DFT results

At the r2SCAN+rVV10 level, the reaction B-N + H2 → B-H + H-N of one molecule with one B-N bond in a-SiBCN (8 at.% H, Si₂₈B₂₄N₅₄C₈H₁₀ supercell) (at one 1.44 Å bond picked for a low product, with the attacked B bonded to 2 N and 1 C, and the leaving N to 1 H and 2 B at angles of 104° and 114° to the bond, with the molecule beside it, before it reacts) (remark: the glass is a bond-switching model) shows a r(B_attacked–N_leaving) of 1.44 Å, a separation between the B under attack and the incoming molecule's attacking H of 2.67 Å, a d(H_attacking–H_transferred) of 0.75 Å and a distance between the leaving N and the transferred H of 3.35 Å.

According to r2SCAN+rVV10, the reaction B-N + NH3 → B-NH2 + H-N of one molecule with one B-N bond in threefold-coordinated (sp²) amorphous BN (at one 1.47 Å bond picked as typical, with the attacked B bonded to 3 N, and the leaving N to 3 B at angles of 110° and 122° to the bond, in the product) (remark: the glass is a bond-switching model; other bonds change too; the attacked bond doesn't fully break) has a r(B_attacked–N_leaving) of 1.65 Å, a distance between the attacked B and the N of the molecule of 1.66 Å, a distance d(N–H) between the molecule's N and the H being transferred of 2.26 Å and a distance between the leaving N and the transferred H of 1.03 Å.